Compound; Space group; Case; Functional; Remark; Result
Si3N4; P31c; α-Si3N4-type structure, in tension along [10-10], other stresses relaxed; r2SCAN; -; "E_strain at tensile strain ε = 1% 1.2 meV/atom; E_strain at tensile strain ε = 2.5% 7.5 meV/atom; E_strain at tensile strain ε = 5% 29.8 meV/atom; E_strain at tensile strain ε = 7.5% 66.7 meV/atom; E_strain at tensile strain ε = 10% 117.4 meV/atom; E_strain at tensile strain ε = 12.5% 180.7 meV/atom"
bare, unpassivated (100) TiN; -; "C atom (in CH3; bonded to 3 H, and to Ti of the surface; one of 2 alike) of the adsorbed product of the step InMe2* → InMe* + Me* (earlier: InMe3 dissociates at its bond to Me), adsorption density 0.86 nm⁻²"; r2SCAN on r2SCAN+rVV10 geometries; "the program warned about the relaxation's electronic state; the product may have lower forms"; "atoms-in-molecules (AIM) charge on C in the ground state -0.35 e; Bader charge of C with the core hole (hole charge included) -1.20 e; adsorbate Bader electron gain in the core-hole state (overstates charge transfer) 0.59"
bare, unpassivated (101̄0) GaN; -; "C atom (bonded to 3 H and Si; one of 3 alike) of intact adsorbed SiMe3(NMe2), adsorption density 1.01 nm⁻²"; PBEsol ΔSCF on r2SCAN+rVV10 geometries; "its lab check passed, but had no case like this; at best metastable, as a reacted form is lower"; E_B(C 1s) (adsorbate-free surface E_vac = 0, calibrated to one experimental line) 289.35 eV
Si₂CN₄; Aea2; magnesium-on-carbon substitution; HSE06; "a charge may not be stable; the carriers may be the host's own; the host's gap may be too narrow"; "(4+/3+) level relative to the valence band maximum 0.20 eV; (4+/3+) level's depth below the conduction band minimum 5.58 eV"
a single Zn adatom on Si(111), with one Cl on each top Si atom; -; -; PBEsol; "the same calculation in r2SCAN+rVV10 missed its lab check on barriers; a barrier under about 0.01 eV isn't resolved"; hopping barrier along the easiest diffusion direction 0.007 eV
initially clean Ru(0001) with 15.9 O atoms added per nm²; -; recoil ejection of O from the surface, PKA: outermost O with 3 O–Ru bonds to the surface, direction: outward normal, cell: 0.76 nm², temperature: 0 K; r2SCAN; this method missed its lab check on differences between elements' cohesive energies; single-point removal energy of neutral O with no geometry optimization 4.60 eV
intermediate in the gas-phase exchange of ligands between B(CH₂CH₃)₂(CH₃) and Zn(C₂H₅)₂ to give B(CH₂CH₃)₃ and Zn(C₂H₅)(CH₃); -; spin singlet, original and newly formed bonds coexisting; ωB97X-D3(BJ); -; "scissile B–C bond distance 1.74 Å; Mayer bond order of the B–C bond broken in the reaction 0.96; scissile Zn–C bond distance 2.33 Å; Mayer bond order of the Zn–C bond broken in the reaction 0.18; B–C distance (bond formed in the reaction) 1.70 Å; Mayer bond order of the B–C bond formed in the reaction 0.97"
α-cristobalite SiO2(101) with 4.9 single silanols per nm²; -; "reaction O-H* + Si2Cl6 + NMe3 → O-Si(SiCl3)Cl2* + NMe3·HCl (first ligand exchange; SiCl3 = trichlorosilyl), 1.63 nm² cell"; rev-vdW-DF2//r2SCAN+rVV10; not checked against measurements; "ΔE_coads, both molecules before reaction, negative if bound -1.44 eV; ΔE_rxn (separated reactants → separated products, best site found) -1.30 eV"
interstitially incorporated C close to where the SiO₂ film meets the 4H-SiC(11̄00) substrate; -; 1.0 Å into the amorphous SiO2 from interface 2, bonded to 1 C + 3 Si at charge +2, bonded to 1 C + 2 Si at charge -2, Fermi level at the VBM of 4H-SiC, against graphite; r2SCAN; "one site in one model; not checked against measurements"; "E_form(q = +1) 1.40 eV; E_form(q = -1) 4.56 eV"
h-BN; P63/mmc; N on B's site next to O on N's site, at the measured lattice, charge -1, atom: O with 2 B at 1.37 Å, part of the defect; r2SCAN; -; QTAIM atomic charge of O in the ground state -1.59 e
a-In-Ga-O (cation ratio In:Ga = 3:1); -; "O atom (bonded to 4 In; 3.87 Å from the defect) at interstitial H (charge -1; as H on metal; nearest metals In at 2.0 Å, In at 2.1 Å, In at 2.1 Å, In at 2.4 Å and In at 4.0 Å)"; r2SCAN; "not checked against measurements; a learned potential made the glass; usually not the lowest form at this charge; without the cell's charged background, about 0.2 eV higher per unit of positive charge; with the core hole its sign may differ"; "initial-state O 1s core-level binding energy shift relative to the O average in the defect-free film 0.34 eV; defect-induced initial-state shift in the O 1s binding energy of the same atom -0.02 eV"
a-In-Zn-O (cation ratio In:Zn = 1:3); -; "Zn atom (bonded to 4 O; 3.82 Å from the defect) at an O vacancy (charge 0; the missing O was bonded to 2 In and 1 Zn; nearest metals Zn at 1.2 Å, In at 1.9 Å, In at 2.1 Å, Zn at 3.2 Å and Zn at 3.4 Å)"; LAK on r2SCAN geometries; "such values missed their lab check; a learned potential made the glass"; ⁶⁷Zn NQCC (C_Q) 30.1 MHz
•O=Hf2 center near the interface of a-HfO₂ with single-layer WS₂; -; 1.5 Å into the amorphous HfO2 from interface 2, total charge 0, reaction: O-H → bare O + H on a nearby anion; HSE06+D3(BJ); "one path at one site in one model; not checked against measurements"; "activation barrier in the forward direction 0.51 eV; reverse activation energy 0.19 eV; reaction energy 0.32 eV"
the reaction Ti(N(CH3)2)3(Cp)* → Ti(N(CH3)2)2(Cp)* + N(CH3)2* on Si-terminated C54-TiSi2(111) precovered with 17.6 Ti per nm²; -; 1.82 nm² cell; harmonic transition-state theory on RPBE//rev-vdW-DF2; "the program warned about an electronic state; an adsorbed state may be short-lived; the surface itself rearranges; may be too fast, as any rise to the separated fragments isn't counted"; "lg(k_fwd/s⁻¹) at 200 °C 5.3; lg(k_fwd/s⁻¹) at 300 °C 6.5; lg(k_fwd/s⁻¹) at 400 °C 7.4"
rutile TiO2; P42/mnm; Mn on Ti's site, charge -2, spin 5/2, about D2h symmetry, nucleus: Ti with 6 O at 1.87 to 1.99 Å, 3.56 Å from the atom with the most spin, mean of 4 alike; r2SCAN on HSE06 geometries; -; spin density integrated over the atom's Voronoi cell 0.043 electrons
aqueous Si(SiH₃)₃–F + H2O reaction (Si–F cleavage, cluster model of Si following a halogen etch); -; in pure water, 6 extra waters treated explicitly, associative pathway other than the most favorable one found; PBE0-D3(BJ)/SMD//B3LYP-D4; "this method missed its lab check; rough, as a constrained structure stands in for a saddle"; Δ‡G at 25 °C (greatest increase from the reactants or any preceding local minimum) 56.9 kJ mol⁻¹
bare Rh(111); -; ordered monolayer of the carboxylic acid C12H24O2 (R-COOH → RCOO* + ½ H2, R = undecyl), 4.02 molecules per nm², 1 per cell; rev-vdW-DF2; "this kind of calculation missed its lab check; such changes were mostly too negative"; overlayer-induced change in work function ΔW -1.48 eV
polar o-phase (Pca21) HfO₂ (101) film with 8 layers of metal ions and vacuum on both sides; -; polar axis [001], 1 added O (peroxo) per side per 36 Å² cell; r2SCAN+rVV10; "the same calculation in HSE06 missed its lab check; it may have no barrier to the lower form; only metastable; the k-mesh can miss a band edge"; bulk-based ionization potential (IP) of the positive polar face 6.14 eV
H interstitial near the interface between HfO₂ and In-terminated InAs(001); -; 2.1 Å into the InAs from interface 1, the upper cation-terminated (001) face of InAs against HfO2, bonded to 1 As at charge +1, bonded to 1 In at charge -1; HSE06; "one site in one model; this method missed its lab check"; effective U for charge state 0 -0.31 eV
(Ba, Hf) co-substituted perovskite CaTiO₃ (6 Ba on Ca sites and 6 Hf on Ti sites per 8 formula units); -; single stress-free SQS cell, P1; r2SCAN+rVV10; not checked against measurements; "average Ca bond length 2.624 Å; shortest Ca bond length 2.458 Å; ECN of Ca 7.8; maximum Ca displacement from the ideal position 0.49 Å; average Ba bond length 2.871 Å; shortest Ba bond length 2.678 Å"
N_O near the SiO₂/Al₀.₂₅Ga₀.₇₅N heterointerface on the polar faces; -; 2.2 Å into the amorphous SiO2 from interface 1, the metal face, (0001), of Al0.25Ga0.75N against SiO2, at a site bonded to 2 Si, Fermi level at the VBM of Al0.25Ga0.75N, against N2 molecules and O2 molecules; r2SCAN; "one site in one model; includes a wider rearrangement of the stack; not checked against measurements"; "E_form(q = +2) 4.46 eV; E_form(q = -1) 5.76 eV; E_form(q = -2) 10.08 eV"
4H-SiC; P63mc; O on C's site next to Ti on Si's site, 4H polytype, charge -1, spin 1/2, on the hexagonal site of C and the quasi-cubic site of Si, about Cs symmetry, nucleus: Ti with 1 O at 2.04 Å, 3 C at 2.07 to 2.30 Å and 1 Si at 2.61 Å, part of the defect and with the most spin; PBEsol on HSE06 geometries; not checked against measurements; e²qQ/h of ⁴⁷Ti -21.5 MHz
MoSi₂ (C11b), (103)[010] symmetric tilt GB, Al on Mo site; -; energetically preferred site, 0.99 nm² of boundary area per solute atom; r2SCAN; -; "shortest Al-Si distance from the solute 2.63 Å; shortest Al-Mo distance from the solute 3.13 Å; net atomic charge of the Al solute (Bader) 2.00 e; atomic volume of the Al solute (Voronoi) 14.2 Å³"
a-Ga-Zn-O (cation ratio Ga:Zn = 2:1); -; "O atom (bonded to 2 Ga and 1 Zn; 3.14 Å from the defect) at an O vacancy (charge 0; the missing O was bonded to 3 Ga; nearest metals Ga at 1.5 Å, Ga at 1.9 Å, Ga at 2.2 Å, Ga at 3.1 Å and Zn at 3.4 Å)"; HSE06 on r2SCAN geometries; "such values missed their lab check; a learned potential made the glass; includes a lasting rearrangement of the glass"; NQCC C_Q for ¹⁷O 4.27 MHz